Crystal	Symmetry	System	Method	Remark	Result
MgPd5Zn2	I4/mmm	(1 0 0) surface plane, 6.1 Å thick film	BEEF-vdW	doubtful: it includes the strain energy of another functional's geometry	surface energy 1.29 J/m2
CaLiN	P42/mmc	neutral v(Ca) center, vs. pure elements, 24 atoms/cell	MACE-MPA-0+D3(BJ) (machine-learned potential)	-	defect formation energy 4.62 eV
AgInSe3Sn	Cmcm	-	DFT-r2SCAN	-	volume 25.7 Å³/atom
Mo5Nb5W2	C2/m	neutral v(Nb) center (next to 6 Mo, 6 Nb and 2 W), 36-atom supercell	BEEF-vdW	-	density of states within about 0.4 eV of the Fermi level 0.716 states/eV per atom
keatite (O2Si)	-	Se(Si) center (site 1 of 2), 1-in-12 replacement	DFT-PBEsol	-	substitution energy 7.67 eV
Ti5In2	C2/m	neutral H interstitial, 28-atom cell	DFT-r2SCAN	-	largest shift of a host atom 0.050 Å
Ti2PtAl3	P63/mmc	-	BEEF-vdW	-	net moment 0.23 μB/atom
Zr2GaC	R3m	(11-20) surface, 6.6 Å film	DFT-PBEsol	-	surface energy 2.00 J/m2
GeI4Pb	C2/m	2D sheet, 2-layer slab	DFT-HSE06	-	calculated smallest direct gap 3.019 eV
Sc2AlInN4	Pm	-	DFT-PBEsol	-	mean electron mass 0.33 m_e
Al12NbZr3	P4mm	Zn(Al) center (site 2 of 8), 1-in-24 replacement	DFT-PBEsol	-	density of states within about 0.4 eV of the Fermi level 0.296 states/eV per atom
AgPt4	-	(101) surface slab, ~10 Å thick ({531} of the parent cubic lattice), outermost Pt replaced by Pd	DFT-HSE06	-	calculated band gap 0.00 eV
AsIn5Sb4	R-3m	(11-20) surface plane, 6.3 Å thick film	rev-vdW-DF2	-	work function 4.15 eV
FePt2	P-62m	(10-10) surface plane, 19.1 Å thick film	EAM (force field)	-	surface energy 2.41 J/m2
Co3NiPd3	R3m	(11-20) surface plane, 5.2 Å thick film	DFT-r2SCAN	-	net moment 1.12 μB/atom
NaAlSe2	C2/m	neutral Al vacancy, 32-atom cell	DFT (LDA)	-	net spin moment of the cell 1 μB; largest spin moment on one atom 0.199 μB
Ge2Hg3Ni8Zn3	Amm2	-	DFT-r2SCAN	-	density of states within about 0.4 eV of the Fermi level 0.546 states/eV per atom
RuCo2PtAl4	Cmmm	neutral Pt-on-Ru antisite, 32-atom cell	HSEsol	-	density of states within about 0.4 eV of the Fermi level 0.204 states/eV per atom; spin polarisation near the Fermi level 22.94 %; net spin moment of the cell 4.806 μB; largest spin moment on one atom 1.183 μB
F6GeLi2	P42/mnm	(1 0 1) surface plane, 8.1 Å thick film	r2SCAN+rVV10	-	ionization energy 9.30 eV
Sc2MnNiO6	P21/c	(010) surface, 5.3 Å film	DFT-PBEsol	not the ground state	surface energy 1.56 J/m2
Fe11Si5	Pm-3m	Au(Si) center (site 2 of 3), 1-in-10 replacement	r2SCAN+rVV10	doubtful: the cells may be in different spin or electronic states, so their differences needn't come from the stated change	spin polarisation near the Fermi level -39.08 %; net spin moment of the cell 45.23 μB
AlAs7Ga2In4	Cm	neutral v(As) center (site 1 of 7), 42-atom supercell	DFT (LDA)	doubtful: the moment doesn't fit the electron count, so bands are partly filled on this k-mesh	net spin moment of the cell 0.637 μB; largest spin moment on one atom 0.126 μB
LiNbO3-type GeO3Zn	R3c	Nb(Ge) center, 1-in-8 replacement	r2SCAN+rVV10	-	substitution energy -2.04 eV
As2STe2	R-3m	2D sheet, 2-layer slab	DFT (LDA)	doubtful	hole mass (harmonic mean over directions) 0.251 m_e
GaGeIr2La	P4/nmm	(1 0 0) surface plane, 12.6 Å thick film	r2SCAN+D3(BJ)	-	density of states within about 0.2 eV of the Fermi level 0.511 states/eV per atom
Y2TaPd9	P4/mmm	neutral Y vacancy, 24-atom cell	DFT-r2SCAN	-	mean outward shift of the defect site's first shell of neighbours -0.046 Å; largest shift of a host atom 0.128 Å
Hf5Si4	P63/mcm	-	DFT-r2SCAN	-	density of states within about 0.4 eV of the Fermi level 0.407 states/eV per atom
CuGeSr	I41md	(1 1 0) surface plane, 12.1 Å thick film	DFT-r2SCAN	-	density of states within about 0.2 eV of the Fermi level 0.589 states/eV per atom
Pt3Ru2	R-3m	(10-11) surface plane, 7.0 Å thick film	DFT-HSE06	-	calculated band gap 0.00 eV
Au2In6Pd	Immm	(0 0 1) surface plane, 20.6 Å thick film	DFT-PBEsol	-	calculated band gap 0.00 eV
AuPd8Sn2	Immm	(0 1 0) surface plane, 10.8 Å thick film	MVS	-	density of states within about 0.2 eV of the Fermi level 0.413 states/eV per atom
YPd2ZnGa2	P-3m1	-	r2SCAN+SOC	-	density of states within about 0.2 eV of the Fermi level 0.410 states/eV per atom